r2SCAN+rVV10 run on Ru(0001) (clean surface), dicobalt hexacarbonyl tert-butylacetylene adsorbed, 1.01 nm² supercell (remark: the adsorbed molecule has a nearly broken bond) finished: shortest distance from the molecule's C to the surface's Ru = 2.08 Å, shortest distance from the molecule's O to the surface's Ru = 2.15 Å, elongation of the molecule's most stretched C-Co bond on adsorption = 35 %, net Bader charge of the adsorbed molecule = -2.35 e